Simulation summary

Q: What does r2SCAN with semicore states give for an O atom (bonded to 1 In, 1 Ga and 1 Zn at 1.82 to 2.11 Å) in reduced-density amorphous InGaZnO4 (ρ = 5.24 g cm⁻³) (defect-free quenched configuration #6) (remark: such values missed their lab check; a learned potential made the glass)?
A: The ¹⁷O quadrupolar coupling constant C_Q is 3.24 MHz.